Simulation summary

polar orthorhombic (Pca2_1) Hf$_{0.5}$Zr$_{0.5}$O$_2$, Al on 6.25% of cation sites, Sc on 6.25% of cation sites, compensating O vacancies on 3.12% of O sites, σ = 0, Hf$_{14}$Zr$_{14}$Al$_2$Sc$_2$O$_{62}$ SQS (one configuration), homogeneous P reversal through Pbcm, O anions traversing the metal planes by LDA (remark: not checked against measurements; a more distorted form of the stress-free polar phase is lower) -> polarization reversal barrier 127.0 meV per formula unit, energy of the switched state relative to the initial state, with the dopant sites unchanged 11.0 meV per formula unit, half of the polarisation reversal 2P_s along the c-axis 73.8 μC/cm2
wurtzite GaN with 25% Sb on the cation sublattice, σ = 0, Ga$_{36}$Sb$_{12}$N$_{48}$ SQS (one configuration), homogeneous P reversal, wurtzite → h-BN-like → inverted wurtzite by LDA (remark: not checked against measurements; an electronic state is unsure) -> polarization reversal barrier 414.6 meV per formula unit, energy of the switched state relative to the initial state, with the dopant sites unchanged 38.2 meV per formula unit, half of the polarisation reversal 2P_s along the c-axis 125.2 μC/cm2
Pca2₁ HfO$_2$ with Al on 6.25% and Ta on 6.25% of the cation sites, zero stress, single Hf$_{28}$Al$_2$Ta$_2$O$_{64}$ SQS cell, homogeneous polarization switching with polar and spacer layers interchanged by PBEsol (remark: not checked against measurements) -> polarization reversal barrier 51.7 meV per formula unit, energy of the switched state relative to the initial state, with the dopant sites unchanged 8.9 meV per formula unit, half of the polarisation reversal 2P_s along the c-axis 49.8 μC/cm2
polar orthorhombic (Pca21) Hf0.5Zr0.5O2 with Si on 6.25% of the cation sites, (111) film at -1% biaxial strain, one quasi-random Hf15Zr15Si2O64 cell, lowest unconstrained path found for polarization reversal in 32 formula units by PBEsol (remark: not checked against measurements; the path passes a structure below both polar states) -> polarization reversal barrier 7.6 meV per formula unit
wurtzite Al$_{0.83}$Sc$_{0.17}$N with 8.33% Lu on the cation sublattice, σ = 0, Al$_{36}$Sc$_8$Lu$_4$N$_{48}$ SQS (one configuration), homogeneous P reversal, wurtzite → h-BN-like → inverted wurtzite by PBEsol (remark: not checked against measurements) -> polarization reversal barrier 104.2 meV per formula unit, energy of the switched state relative to the initial state, with the dopant sites unchanged 3.3 meV per formula unit, half of the polarisation reversal 2P_s along the c-axis 114.7 μC/cm2
HfO$_2$:Sn (Pca2₁, Sn on 12.5% of cation sites), σ = 0, Hf$_{28}$Sn$_4$O$_{64}$ SQS (one configuration), homogeneous P reversal through Pbcm, O anions traversing the metal planes by HSE06 on r2SCAN+rVV10 geometries (remark: not checked against measurements) -> polarization reversal barrier 195.3 meV per formula unit
wurtzite GaN with 8.33% Y on the cation sublattice, (0001) thin film, +1% epitaxial strain, one Ga$_{44}$Y$_4$N$_{48}$ SQS supercell, lowest unconstrained path found for ferroelectric switching of 48 f.u. by r2SCAN (remark: not checked against measurements) -> polarization reversal barrier 90.6 meV per formula unit
polar orthorhombic (Pca21) Hf0.5Zr0.5O2 with Sb on 6.25% of the cation sites and compensating vacancies on 1.56% of the O sites, stress-free, one quasi-random Hf15Zr15Sb2O63 cell, lowest unconstrained path found for polarization reversal in 32 formula units by r2SCAN (remark: not checked against measurements) -> polarization reversal barrier 45.1 meV per formula unit